Calculated properties

According to a dielectric-dependent hybrid + spin-orbit coupling, SrHf0.25Ge0.75O3/K0.5Na0.5NbO3 on SrTiO3(001) has a band offset VBM(SrHf0.25Ge0.75O3) − VBM(K0.5Na0.5NbO3) of -0.013 eV, a calculated E_g(SrHf0.25Ge0.75O3) of 4.566 eV and a calculated E_g(K0.5Na0.5NbO3) of 3.110 eV.